Ti₃SeO₅ (P31m)
functional: rVV10
remark: doubtful
electron effective mass: 2.13 m_e

GaAl₂P₂As (I4̄m2)
functional: r2SCAN
remark: doubtful
electron effective mass: 0.34 m_e

BeCd₂HgTe₄ (I4̄2m)
functional: TASK
electron effective mass: 0.15 m_e

CsSnTe₃ (P1̄)
functional: r2SCAN
electron effective mass: 0.72 m_e

CoNbO₃ (R3̄)
functional: r²SCAN+rVV10
remark: not the ground state
electron effective mass: 2.60 m_e

RbYTe2 (R3m)
functional: r2SCAN
electron effective mass: 0.57 m_e

LaSi2NbO8 (I-4m2)
functional: PBEsol
remark: doubtful: two programs disagree under PBEsol
electron effective mass: 3.26 m_e

LaY₂O₄I (P4/mmm)
functional: LDA
electron effective mass: 0.93 m_e

SnB₂TiO₆ (R3̄)
functional: rev-vdW-DF2
remark: doubtful
electron effective mass: 1.95 m_e

YSc₂GaN₄ (Pmm2)
functional: PBEsol
electron effective mass: 0.71 m_e

Cu2HgGeSSe3 (Cm)
functional: HSE06
electron effective mass: 0.08 m_e

SrCa₂O₃ (Immm)
functional: r2SCAN
electron effective mass: 0.41 m_e